{"formula": "HfNiAuSi2", "sg": "I-4m2", "xc": "LDA", "density of states within about 0.4 eV of the Fermi level [states/eV per atom]": 0.358}
{"formula": "Sc4Ag2MgCu", "sg": "No. 12", "case": "superlattice with a 2 + 2 repeat", "xc": "rMS-RPBEl", "remark": "doubtful: it includes the strain energy of another functional's geometry", "formation energy [eV/atom]": -0.23}
{"formula": "TiZnGa", "sg": "No. 194", "xc": "r²SCAN+D3(BJ)-ATM", "volume [Å³/atom]": 14.9}
{"formula": "ordered Mg0.5Cd0.5Te0.5Se0.5", "sg": "No. 8", "case": "superlattice with a 2 + 2 repeat", "xc": "r2SCAN", "calculated band gap [eV]": 0.00}
{"formula": "Zr6FeSe2", "sg": "No. 189", "xc": "MACE-MPA-0 (machine-learned potential)", "shear modulus (Hill average) [GPa]": 54.32, "Young's modulus (Hill average) [GPa]": 145.2, "elastic constant C11 [GPa]": 206.8, "elastic constant C12 [GPa]": 114.9, "elastic constant C13 [GPa]": 118.7, "elastic constant C33 [GPa]": 213.9}
{"formula": "Al2Ga2N2PAs", "sg": "No. 38", "case": "superlattice with a 1 + 1 repeat", "xc": "PET-OMat-S (machine-learned potential)", "volume [Å³/atom]": 16.0}
{"formula": "ordered PdAl0.5Ga0.5", "sg": "No. 123", "case": "superlattice with a 1 + 1 repeat", "xc": "HSE06", "elastic Debye temperature [K]": 306.7}
{"formula": "La2VWN4", "sg": "No. 123", "case": "superlattice with a 1 + 1 repeat", "xc": "HISS", "volume [Å³/atom]": 13.7}
{"formula": "IrCd2Sn2", "sg": "No. 125", "case": "superlattice with a 2 + 2 repeat", "xc": "WC", "remark": "doubtful: it includes the strain energy of another functional's geometry", "formation energy [eV/atom]": 0.00}
{"formula": "PbCu2O3", "sg": "Pmmn", "xc": "TM", "density of states within about 0.4 eV of the Fermi level [states/eV per atom]": 0.338}
{"formula": "ZrSnO4", "sg": "No. 65", "case": "superlattice with a 1 + 1 repeat", "xc": "SCAN", "electron effective mass [m_e]": 0.39}
{"formula": "TiCo", "sg": "No. 221", "xc": "optB88-vdW", "density of states within about 0.4 eV of the Fermi level [states/eV per atom]": 1.237, "spin polarisation near the Fermi level [%]": 4.23, "largest spin moment on one atom [μB]": 0.457}
{"formula": "KAgBr2", "sg": "No. 123", "case": "superlattice with a 1 + 1 repeat", "xc": "PBEsol", "shear modulus (Hill average) [GPa]": 10.02, "Young's modulus (Hill average) [GPa]": 26.86, "Poisson's ratio (Hill average)": 0.341, "longitudinal speed of sound in a polycrystal [km/s]": 3.017, "transverse speed of sound in a polycrystal [km/s]": 1.483, "elastic Debye temperature [K]": 163.3}
{"formula": "Y10CP", "sg": "No. 166", "case": "superlattice with a 1 + 1 repeat", "xc": "SevenNet-0 (machine-learned potential)", "formation energy [eV/atom]": -0.30}
{"formula": "RuWO4", "sg": "No. 113", "case": "superlattice with a 2 + 2 repeat", "xc": "PBEsol", "formation energy [eV/atom]": -1.69}
{"formula": "TaNbWAl", "sg": "No. 123", "case": "superlattice with a 2 + 2 repeat", "xc": "r2SCAN", "volume [Å³/atom]": 16.9}